First-principles data

formula	symmetry	case	functional	remark	result
ordered NbMoGe0.5Si3.5	P4mm	-	LAK	-	density of states within about 0.4 eV of the Fermi level 0.237 states/eV per atom
Hf2CN	Cm	-	r2SCAN	-	density of states within about 0.4 eV of the Fermi level 0.323 states/eV per atom
ordered Ta0.5Nb0.5MoCo6	P-6m2	+1% biaxial strain in the (0001) plane	PBE	-	density of states within about 0.4 eV of the Fermi level 0.940 states/eV per atom; spin polarisation near the Fermi level -12.19 %; largest spin moment on one atom 0.454 μB; energy relative to the unstrained cell 3.219 meV/atom; mean in-plane stress, positive in tension 4.641 GPa
HfNb7N8	P2/m	-	LDA	-	density of states within about 0.4 eV of the Fermi level 0.397 states/eV per atom
TaMoN2	P-6	+3% uniaxial strain along [11-20], other dimensions held	PBEsol	-	density of states within about 0.4 eV of the Fermi level 0.455 states/eV per atom; energy relative to the unstrained cell 13.34 meV/atom; uniaxial stress, positive in tension 12.88 GPa
Fe2CrO4	C2/c	on the lattice of Mn2CrO4	r2SCAN	-	density of states within about 0.4 eV of the Fermi level 0.528 states/eV per atom; spin polarisation near the Fermi level -16.24 %; largest spin moment on one atom 3.866 μB
NbTi3O8	P2/m	+4.5% shear strain between [010] and [001]	GFN1-xTB (tight binding)	doubtful: the cells may differ in a second way, such as a distortion that only some of them made, so their differences needn't come from the stated change	density of states within about 0.4 eV of the Fermi level 0.330 states/eV per atom; energy relative to the unstrained cell 1.943 meV/atom; shear stress 3.122 GPa
CaZnFe4O8	R3m	-	PBEsol	-	density of states within about 0.4 eV of the Fermi level 0.471 states/eV per atom; spin polarisation near the Fermi level -19.18 %; largest spin moment on one atom 3.413 μB